Computed values

[DFT-r2SCAN] HgCdBe6S8 (F-43m, #216): electron effective mass = 0.23 m_e
[HISS+SOC] CdAt2 (Fdd2, #43): electron effective mass = 0.15 m_e
[DFT-r2SCAN] Ti2ZrHfS8 (C2/m, #12), 2D form, thickness of 2 layers (remark: doubtful): electron effective mass = 0.48 m_e
[rev-vdW-DF2] Pb2SrO2BrCl (P-1, #2): electron effective mass = 0.54 m_e
[r²SCAN-L] LaLuO3 (C2/m): electron effective mass = 1.35 m_e
[HSE12] BaAgInP2 (C2/m): electron effective mass = 0.17 m_e
[rev-vdW-DF2] SbSe2 (C2/m, #12), 2D form, thickness of 2 layers: electron effective mass = 0.30 m_e
[MS-PBEl] Y3LaO6 (Cm, #8) (remark: doubtful): electron effective mass = 1.08 m_e
[DFT-HSE06] RbAgH2Br4 (I222): electron effective mass = 0.38 m_e
[DFT-PBEsol] Pb3Mg2S3Se2 (R-3m, #166): electron effective mass = 0.27 m_e
[TPSS] BiLaMgBaO5 (Imm2, #44): electron effective mass = 1.04 m_e
[DFT-HSE06] VNbY2O8 (I-4m2, #119): electron effective mass = 1.27 m_e
[DFT (LDA)] AgNCO (P21/m, #11) (remark: doubtful): electron effective mass = 2.25 m_e
[r²SCAN+D3(BJ)] ThOHCl (R-3m, #166), 2D form, thickness of 2 layers (remark: doubtful): electron effective mass = 3.38 m_e
[rev-vdW-DF2] AsSeCl (P21/m, #11): electron effective mass = 0.29 m_e
[DFT-r2SCAN] Rb2CuAuCl6 (I4/mmm): electron effective mass = 0.21 m_e
[DFT-PBEsol] Bi3Ag4Li2Rb6Sb (Cm, #8): electron effective mass = 0.28 m_e
[rVV10] InSrBF6 (P1, #1): electron effective mass = 0.87 m_e
[DFT-HSE06] MgTi3O6 (R-3): electron effective mass = 1.77 m_e
[PBEsol+D3(BJ)] Zn4SSe2Te (Amm2, #38): electron effective mass = 0.10 m_e
[WC] In3HgZn2P3S3 (Cm, #8): electron effective mass = 0.09 m_e
[DFT-PBEsol] H2MgHgO2F2 (Pm, #6): electron effective mass = 0.42 m_e
[DFT-HSE06] Ga4Ag4Se3S5 (P1, #1): electron effective mass = 0.16 m_e
[MS-B86bl] Ga3SiCPN2 (Pm, #6): electron effective mass = 0.23 m_e
[r²SCAN+D3(BJ)] Nb2O5 (P21/m) (remark: doubtful): electron effective mass = 1.27 m_e [lab value: Nb2O5 (phase not stated): electron mass 3 m_e (density-of-states)]
[rVV10] CdPSe2S (C2/m, #12): electron effective mass = 0.20 m_e
[DFT-PBEsol] CuLaO3 (Pbcm, #57): electron effective mass = 2.51 m_e
[r²SCAN+rVV10] InSbSe (Pm, #6): electron effective mass = 0.36 m_e
[HISS] LiH2N (C2/c): electron effective mass = 0.58 m_e
[MVS] KCsS (P4/nmm, #129): electron effective mass = 0.34 m_e
[r²SCAN+D3(BJ)] SnCu2Cl6 (R-3, #148): electron effective mass = 0.45 m_e
[DFT-r2SCAN] Zn2Cd3Te4Se (Cm, #8): electron effective mass = 0.10 m_e